Computed values

Calculations on Ti on Ga's site in zinc-blende GaP (space group F-43m) (charge +1) with DFT-r2SCAN (remark: such values missed their lab check, which had only other elements; one k-point can split like atoms by about 0.3 eV) yield a P 2p ΔBE (initial state, defective minus perfect crystal, 4-atom average at 2.4 Å from the defect center) of 0.19 eV and a Ga 2p ΔBE (initial state, defective minus perfect crystal, 12-atom average at 3.9 Å from the defect center) of 0.36 eV.